Computed values

Task: estimate the DD-PBE0 on HSE06 geometries result for an Ag(Si) center in Si (silicon) (charge 0, spin 1/2, about Cs symmetry, nucleus: Si with 4 Si at 2.35 to 2.36 Å, 3.78 Å from the atom with the most spin, mean of 4 alike) (remark: not the lowest state that a search found; not HSE06's ground state; may be spin-contaminated; sensitive to the k-mesh).
Answer: Voronoi atomic spin population ρ 0.032 electrons